- α-LiFeO2-type LiInO₂, hydrogen interstitial (Hᵢ): the study of a defect (r2SCAN, against HSE06's band edges) defect formation energy for a midgap Fermi level, minimized over the allowed atomic chemical potentials 0.16 eV
- Ba₃SrC₆ (space group P1̄), nitrogen on the carbon site (NC): the study of a defect (r2SCAN+rVV10, against HSE06's band edges) defect formation energy for a midgap Fermi level, minimized over the allowed atomic chemical potentials -0.19 eV
- NaInO₂ (space group R3̄m), calcium on the indium site (CaIn): the study of a defect (r2SCAN, against HSE06's band edges, with one trapped carrier's self-interaction removed) defect formation energy for a midgap Fermi level, minimized over the allowed atomic chemical potentials 0.44 eV
- MgZnBe₂Se₄ (space group Pc), lithium on the beryllium site (LiBe): the study of a defect (r2SCAN+rVV10, against HSE06's band edges, with one trapped carrier's self-interaction removed) defect formation energy for a midgap Fermi level, minimized over the allowed atomic chemical potentials -0.27 eV
- ZnGaPS (space group R3m), Cu on Zn's site: the study of a defect (r2SCAN, against HSE06's band edges, with one trapped carrier's self-interaction removed) defect formation energy for a midgap Fermi level, minimized over the allowed atomic chemical potentials -0.11 eV
- NaAgSnTe₂ (space group P4/nmm), hydrogen interstitial (Hᵢ): the study of a defect (r2SCAN+rVV10, against HSE06's band edges) defect formation energy for a midgap Fermi level, minimized over the allowed atomic chemical potentials 1.62 eV
- Mg₄CuZn₄AlSi₁₀P₂₀ (space group I4̄), boron on the silicon site (BSi): the study of a defect (r2SCAN, against HSE06's band edges) defect formation energy for a midgap Fermi level, minimized over the allowed atomic chemical potentials 1.27 eV
- BiSc₄IrSb₄I₃₀ (space group P1), magnesium on the scandium site (MgSc): the study of a defect (r2SCAN+rVV10, against HSE06's band edges, with one trapped carrier's self-interaction removed) defect formation energy for a midgap Fermi level, minimized over the allowed atomic chemical potentials -0.17 eV
- Ba₄Zn₄Ge₁₉ (space group I4̄3m), phosphorus on the germanium site (PGe): the study of a defect (r2SCAN, against HSE06's band edges) defect formation energy for a midgap Fermi level, minimized over the allowed atomic chemical potentials -0.25 eV
- BAs (space group P4₂/mnm), hydrogen interstitial (Hᵢ): the study of a defect (r2SCAN, against HSE06's band edges) defect formation energy for a midgap Fermi level, minimized over the allowed atomic chemical potentials 2.17 eV
- CdBeTe₂ (space group I4̄2d), hydrogen interstitial (Hᵢ): the study of a defect (r2SCAN+rVV10, against HSE06's band edges) defect formation energy for a midgap Fermi level, minimized over the allowed atomic chemical potentials 1.70 eV
- Ca2SnGeTe4 (space group R-3m), interstitial H: the study of a defect (r2SCAN, against HSE06's band edges) defect formation energy for a midgap Fermi level, minimized over the allowed atomic chemical potentials 1.29 eV